First-principles data

We ran DFT-PBEsol on NiCoGeSi in P2_1 and found that its volume per atom is 11.6 Å3/atom.

We ran hybrid DFT (HSE06) on the (001) surface of HfTiO4 in P2/c (7.7 Å film) and found that its theoretical smallest direct gap is 3.848 eV.